* amorphous HfO2 with an OH density of 6.7 nm⁻² and an adsorbed O-Ru(cymene)(chd·H)* left by O-H* + Ru(cymene)(chd), reaction Ru(cymene)(chd·H)* + H2 → RuH(cymene)* + chd·H2, 1.19 nm² cell, gas at 10 Pa: transition-state theory on ωB97M-V//r²SCAN+rVV10 (remark: not checked against measurements; a lower path may exist; an unconfirmed saddle; one patch of a glass that a learned potential made; with estimated vibrations) Arrhenius activation energy referenced to the adsorbed state at 250 °C 1.47 eV, log10 k_fwd (k_fwd in s⁻¹, adsorbed reactant) at 250 °C -1.6, decadic logarithm of the reaction probability per incident molecule at 250 °C -15.3